Simulation summary

We ran r2SCAN+SOC on Ru₄Pt in P6₃/mmc, hexagonal and found that its D(E) averaged from about 0.4 eV below to about 0.4 eV above E_F is 0.912 states/eV per atom.